- MgHg2Zn3S6 [P3m1], at 1.5 GPa: PBEsol mean atomic volume 21.2 Å^3/atom
- L12 Cu3Ag [Pm-3m]: EAM (force field) lowest optical-branch frequency at the BZ center (negative for an imaginary mode) 118.2 cm⁻¹